At the HSE06 level, tetragonal Zn4Se2STe (I-42m, tetragonal) shows an energy of mixing from Zn4Se3Te and Zn4S3Te in the I-42m structure of -1.941 meV/atom.